With SevenNet-l3i5 (machine-learned potential), we obtain for cubic VFe$_{3}$N (Pm-3m, #221) a formation enthalpy of -0.18 eV atom⁻¹.

Calculations on SnGa4Se7 (Pc) (+0.5% uniaxial strain along [001]) with HSE06@PBE yield a theoretical E$_{g}$^dir of 2.591 eV. In the lab, unstrained SnGa4Se7 (monoclinic, Pc) shows a band gap of 2.55 eV (single crystal).

Calculations on Sn2WSiO8 (R3m) (at 1 GPa) with HSEsol yield a theoretical E$_{g}$^dir of 3.423 eV.

With PBEsol, we obtain for monoclinic Ca$_{2}$Ti$_{2}$MnO$_{8}$ (C2/m, #12) (-1% (001) biaxial strain) a volume of 11.7 Å³/atom.

With PBEsol, we obtain for TiMoN2 (P-6m2) (P-6m2 order with 12% unlike pairs) a density of states within about 0.4 eV of the Fermi energy of 0.437 states/eV per atom.

With HSE06@PBE, we obtain for monoclinic HfZrO$_{4}$ (Pc, #7) a theoretical bandgap energy of 5.91 eV.

Calculations on tetragonal Ba$_{3}$O$_{2}$Te (I4/mmm, #139) with PBEsol yield a volume of 30.4 Å³/atom.

Calculations on rhombohedral LuSc$_{3}$Ga$_{2}$Al$_{2}$O$_{12}$ (R3, #146) (uniaxially strained by +1.2% along [0001]) with SevenNet-0 (machine-learned potential) yield a lowest q = 0 optical phonon frequency ν$_{opt}$ (minus sign if imaginary) of 113.3 1/cm.

Calculations on rhombohedral Ga$_{2}$O$_{3}$ (R3m, #160) with PET-OMat-S+D3(BJ) (machine-learned potential) yield a lowest q = 0 optical phonon frequency ν$_{opt}$ (minus sign if imaginary) of 123.6 1/cm.

Calculations on trigonal TaSi$_{3}$C$_{4}$ (P3m1, #156) with GFN1-xTB (tight binding) yield a density of states within about 0.4 eV of the Fermi energy of 0.267 states/eV per atom.

Calculations on monoclinic SiGe$_{2}$P$_{4}$ (P2$_{1}$/m, #11) with r2SCAN yield a volume of 22.8 Å³/atom.

Calculations on tetragonal SrAl$_{2}$GeO$_{6}$ (P4/mmm, #123) (2 GPa) with PET-OMat-S (machine-learned potential) yield a volume of 10.7 Å³/atom.

Calculations on YInSc8Ga2N12 (C2/m) with PET-OMat-S (machine-learned potential) yield a volume of 11.7 Å³/atom.

With PBEsol, we obtain for rhombohedral PbZrO3 (R3m) a theoretical E$_{g}$^dir of 3.009 eV.

With PBE, we obtain for CaMoTe2Cl (I-4m2, No. 119) (remark: doubtful: it includes the strain energy of another functional's geometry) a formation enthalpy of -0.57 eV atom⁻¹.

Calculations on trigonal Ti$_{2}$TaWN$_{4}$ (P3m1, #156) (+3% biaxial (0001) strain at constant perpendicular cell length) with SCAN yield a density of states within about 0.2 eV of the Fermi energy of 0.432 states/eV per atom.